Task: estimate the DFT (PBEsol) result for AuVS2 in R-3m.
Answer: formation energy per atom -0.72 eV per atom

Task: estimate the SevenNet-l3i5 (machine-learned potential) result for PtRu$_4$Ti in F$\bar{4}$3m, #216.
Answer: compression modulus 257 GPa

Task: estimate the CAM-B3LYP result for Al$_3$In$_4$As$_2$Sb$_5$ in R3m, #160.
Answer: volume 30.5 Å³ per atom

Task: estimate the G0W0+BSE result for ZnCdCs$_2$F$_6$ in Fm$\bar{3}$m, #225.
Answer: n(589 nm) with excitonic effects 1.645

Q: What does hybrid DFT (HSE06) give for TiAs (titanium arsenide) in P6$_3$/mmc, #194 (uniaxially strained by +3% along [11$\bar{2}$0])?
A: The N(E) within ~0.2 eV of E$_F$ is 0.319 states/eV per atom, the elastic strain energy is 6.144 meV per atom and the σ$_{uniaxial}$ (tensile > 0) is 4.283 GPa.

Task: estimate the SevenNet-0 (machine-learned potential) result for Cs$_2$Ti$_2$O$_5$ (cesium dititanate) in C2/m, #12 (remark: without LO-TO splitting).
Answer: maximum zone-center phonon frequency (no LO-TO splitting) 886 1/cm

Task: estimate the DFT-LDA result for BeH2 in I-42d (-3.6% uniaxial strain along [100]).
Answer: theoretical smallest valence-to-conduction band gap at the same k-point 5.444 eV

When RbAu (CsCl type, Pm-3m) is measured, the density is 6.78 g/cm³.
Q: What does hybrid DFT (HSE06) give for RbAu (rubidium auride) in P$\bar{6}$m2, #187?
A: The mass density is 5.207 g cm⁻³, the average distance from each atom to its closest neighbor is 3.566 Å, the a-axis length is 4.866 Å, the lattice parameter c is 4.392 Å and the mean Rb-site bond distance (CN = 6) is 3.566 Å.